{"formula": "a shorted capacitor of wurtzite Al0.67Sc0.33N (0001) between Mo(110) electrodes", "case": "8 cation planes thick, ordered alloy with zigzag chains of the rarer cation, bcc Mo strained to fit the film, single domain, with In in place of all the outermost cations at its top interface, polarized away from the top interface, planes counted from the interface that the polarization points away from", "xc": "r2SCAN+rVV10", "remark": "not checked against measurements; an interface reacted", "density of states at the Fermi level in cation plane 7 [per eV per cation]": 0.012, "density of states at the Fermi level in cation plane 8 [per eV per cation]": 0.055}